Simulation summary

Compound, Symmetry, Theory, Result
Cs2IrInH6, "Fm-3m, cubic", r2SCAN+rVV10, net magnetic moment 0.00 μB/atom
face-centered cubic Ra, -, DFT-r2SCAN, formation energy 0.02 eV/atom
BeAlB4, Cmmm, DFT-PBE, calculated band gap 0.00 eV
PtZnGe, "F-43m, cubic", DFT-r2SCAN, volume 17.3 Å³/atom
LuAuTe2, "P-421m, tetragonal", r2SCAN+rVV10, density 9.60 g/cm³; energy above competing phases 63 meV/atom; cohesive energy 4.28 eV/atom
Ba5Zr5Ge2S19, P21, "r2SCAN, of the electrons alone, at long wavelengths", refractive index 2.795; birefringence 0.033
LiRaF3, "P63/mmc, hexagonal", DFT-HSE06, static dielectric constant 16.5
ZrBeB, P63/mmc, r2SCAN+rVV10, volume 11.7 Å³/atom